Computed values

diffusion of the pair of substitutional Cl and a vacancy on Si sites along the (211) twin boundary in C11b MoSi2 by GGA-PBEsol (remark: not checked against measurements) → ΔE_seg (reference: same defect in bulk MoSi₂, negative = segregation favored) -1.83 eV